Compound; System; Method; Remark; Result
Mo(110) (clean surface); "C atom (bonded to H, 2 C and Ru; one of 4 alike) of intact adsorbed Ru(EtCp)2, coverage 0.89 per nm²"; RPBE ΔSCF on r²SCAN+rVV10 geometries; "its lab check passed, but had no case like this; partly dissociated, with a bond stretched by over 18%"; binding energy of the C 1s photoemission line (zero at the Fermi level, calibrated using one measured line) 284.41 eV
clean α-Al₂O₃(0001) surface; C atom (bonded to O and 2 C, and to O of the surface) of intact adsorbed hexafluoroacetylacetone (enol), coverage 0.73 per nm²; HSE06 ΔSCF on r²SCAN+rVV10 geometries; "its lab check passed, but had no case like this; at best metastable, as a reacted form is lower; a bond of the surface opens"; E_B(C 1s) (adsorbate-free surface E_vac = 0, calibrated to one experimental line) 294.46 eV
a-HfO₂ (6.7 OH/nm²); "C atom (bonded to H and 2 N; C-N 1.33 to 1.34 Å) of intact adsorbed 1,2,4-triazole, coverage 0.84 per nm²"; r²SCAN ΔSCF on r²SCAN+rVV10 geometries; "its lab check passed, but had no case like this; one small patch, and a learned potential made the glass; less sure, as electrons probably drifted into a level that the hole pulls down"; E_B(C 1s) (adsorbate-free surface E_vac = 0, calibrated to one experimental line) 291.78 eV
(101) surface of α-cristobalite SiO₂ with a single-silanol density of 4.9 nm⁻²; "C atom (in a molecule with no bond to the surface; bonded to 2 H, C and Si) of intact adsorbed (3-aminopropyl)triethoxysilane, coverage 0.61 per nm²"; HSE06 ΔSCF on r²SCAN+rVV10 geometries; its lab check passed, but had no case like this; E_B(C 1s) (adsorbate-free surface E_vac = 0, calibrated to one experimental line) 289.86 eV